Task: estimate the r2SCAN result for BaCaCuSi₃ (#69).
Answer: intensity reflection coefficient at 450 nm 41 %, intensity reflection coefficient at 550 nm 39 %, intensity reflection coefficient at 633 nm 38 % and intensity reflection coefficient at 650 nm 39 %

Task: estimate the r2SCAN+rVV10 result for Sn₃Se₂S (#164).
Answer: intensity reflection coefficient at 450 nm 67 %, intensity reflection coefficient at 550 nm 61 %, intensity reflection coefficient at 633 nm 59 % and intensity reflection coefficient at 650 nm 59 %

Q: What does r2SCAN give for Ag₂In₈Ga (#12)?
A: The intensity reflection coefficient at 450 nm is 84 %, the intensity reflection coefficient at 550 nm is 86 %, the intensity reflection coefficient at 633 nm is 86 % and the intensity reflection coefficient at 650 nm is 86 %.

Task: estimate the r2SCAN result for LaMgNiZn2 (Imm2).
Answer: intensity reflection coefficient at 450 nm 62 %, intensity reflection coefficient at 550 nm 62 %, intensity reflection coefficient at 633 nm 59 % and intensity reflection coefficient at 650 nm 59 %

Task: estimate the r2SCAN result for Y₂CuAu (#38).
Answer: intensity reflection coefficient at 450 nm 43 %, intensity reflection coefficient at 550 nm 60 %, intensity reflection coefficient at 633 nm 64 % and intensity reflection coefficient at 650 nm 65 %

Task: estimate the r2SCAN result for HfZrSi4 (Amm2).
Answer: intensity reflection coefficient at 450 nm 52 %, intensity reflection coefficient at 550 nm 53 %, intensity reflection coefficient at 633 nm 53 % and intensity reflection coefficient at 650 nm 53 %

Q: What does r2SCAN give for La₂Rh₇ (#166)?
A: The intensity reflection coefficient at 450 nm is 60 %, the intensity reflection coefficient at 550 nm is 63 %, the intensity reflection coefficient at 633 nm is 66 % and the intensity reflection coefficient at 650 nm is 67 %.

Task: estimate the r2SCAN result for ThPd₂Si₂ (#139).
Answer: intensity reflection coefficient at 450 nm 44 %, intensity reflection coefficient at 550 nm 51 %, intensity reflection coefficient at 633 nm 49 % and intensity reflection coefficient at 650 nm 49 %

Task: estimate the r2SCAN+rVV10 result for SbTeSe (C2/m).
Answer: intensity reflection coefficient at 450 nm 58 %, intensity reflection coefficient at 550 nm 54 %, intensity reflection coefficient at 633 nm 49 % and intensity reflection coefficient at 650 nm 47 %

Q: What does r2SCAN give for Y2RuPtAl4 (Amm2)?
A: The intensity reflection coefficient at 450 nm is 49 %, the intensity reflection coefficient at 550 nm is 51 %, the intensity reflection coefficient at 633 nm is 55 % and the intensity reflection coefficient at 650 nm is 56 %.

Q: What does r2SCAN give for Sc₃Zr₃RuTe₂ (#189)?
A: The intensity reflection coefficient at 450 nm is 44 %, the intensity reflection coefficient at 550 nm is 48 %, the intensity reflection coefficient at 633 nm is 52 % and the intensity reflection coefficient at 650 nm is 53 %.

Task: estimate the r2SCAN result for Pd₂PtAg₉ (#123).
Answer: intensity reflection coefficient at 450 nm 47 %, intensity reflection coefficient at 550 nm 60 %, intensity reflection coefficient at 633 nm 66 % and intensity reflection coefficient at 650 nm 67 %

Task: estimate the r2SCAN result for LaIrAsF (#129).
Answer: intensity reflection coefficient at 450 nm 44 %, intensity reflection coefficient at 550 nm 44 %, intensity reflection coefficient at 633 nm 45 % and intensity reflection coefficient at 650 nm 44 %

Task: estimate the r2SCAN result for BiPdS (#198).
Answer: intensity reflection coefficient at 450 nm 42 %, intensity reflection coefficient at 550 nm 47 %, intensity reflection coefficient at 633 nm 49 % and intensity reflection coefficient at 650 nm 50 %

Task: estimate the r2SCAN result for Mo₂Ru₆B (#225).
Answer: intensity reflection coefficient at 450 nm 65 %, intensity reflection coefficient at 550 nm 67 %, intensity reflection coefficient at 633 nm 71 % and intensity reflection coefficient at 650 nm 71 %

Q: What does r2SCAN give for Cu₅AlGe (#123)?
A: The intensity reflection coefficient at 450 nm is 55 %, the intensity reflection coefficient at 550 nm is 60 %, the intensity reflection coefficient at 633 nm is 77 % and the intensity reflection coefficient at 650 nm is 80 %.

Q: What does r2SCAN give for Ba₂AuZn₆Ga (#12)?
A: The intensity reflection coefficient at 450 nm is 61 %, the intensity reflection coefficient at 550 nm is 58 %, the intensity reflection coefficient at 633 nm is 61 % and the intensity reflection coefficient at 650 nm is 61 %.

Task: estimate the r2SCAN result for Ti₂Fe₃Zn (#194).
Answer: intensity reflection coefficient at 450 nm 56 %, intensity reflection coefficient at 550 nm 58 %, intensity reflection coefficient at 633 nm 58 % and intensity reflection coefficient at 650 nm 58 %

Task: estimate the r2SCAN result for Ag5As (Amm2).
Answer: intensity reflection coefficient at 450 nm 64 %, intensity reflection coefficient at 550 nm 72 %, intensity reflection coefficient at 633 nm 73 % and intensity reflection coefficient at 650 nm 72 %

Task: estimate the r2SCAN result for AgZn (Cmmm).
Answer: intensity reflection coefficient at 450 nm 65 %, intensity reflection coefficient at 550 nm 63 %, intensity reflection coefficient at 633 nm 74 % and intensity reflection coefficient at 650 nm 77 %

Q: What does r2SCAN give for YMg₁₀Ag₂ (#69)?
A: The intensity reflection coefficient at 450 nm is 75 %, the intensity reflection coefficient at 550 nm is 71 %, the intensity reflection coefficient at 633 nm is 69 % and the intensity reflection coefficient at 650 nm is 69 %.

Task: estimate the r2SCAN result for SrCu₄P₂ (#166).
Answer: intensity reflection coefficient at 450 nm 44 %, intensity reflection coefficient at 550 nm 45 %, intensity reflection coefficient at 633 nm 45 % and intensity reflection coefficient at 650 nm 45 %

Task: estimate the r2SCAN result for Hf6Ru5Rh (Immm).
Answer: intensity reflection coefficient at 450 nm 43 %, intensity reflection coefficient at 550 nm 46 %, intensity reflection coefficient at 633 nm 50 % and intensity reflection coefficient at 650 nm 51 %

Q: What does r2SCAN give for La2Cu2Sn (Cmmm)?
A: The intensity reflection coefficient at 450 nm is 51 %, the intensity reflection coefficient at 550 nm is 49 %, the intensity reflection coefficient at 633 nm is 49 % and the intensity reflection coefficient at 650 nm is 49 %.